Computed values

rev-vdW-DF2 run on adsorbed Si₂H₆ on the Si termination of C49-TiSi₂(021) (indexed with a < c < b) finished: shortest Si–Ti bond length between adsorbate and surface = 3.17 Å, shortest H–Ti bond length between adsorbate and surface = 1.95 Å, largest Si-H bond length inside the adsorbate = 1.55 Å, d_Si–Si of the adsorbed species = 2.35 Å